Calculated properties

| formula | system | method | remark | transition-state energy (relative to the separated reactants) [eV] | activation barrier (from the adsorbed state) [eV] | reaction energy (from the separated reactants to the adsorbed products) [eV] | reaction energy (from the separated reactants to the separated products) [eV] |
|---|---|---|---|---|---|---|---|
| a-SiO₂ with an OH site density of 4.1 sites/nm² | reaction O-H* + MoO2Cl2 → O-MoO2Cl* + HCl at a full inhibitor layer of CF3COOH (bound by CF3COOH + OH* → C2O2F3* + H2O; 3.4 per nm²), surface cell area 1.45 nm² | optB88-vdW//r2SCAN+rVV10 | not checked against measurements; one patch of a glass that a learned potential made; the slab has a lower form | 0.89 | 1.42 | 0.33 | 0.63 |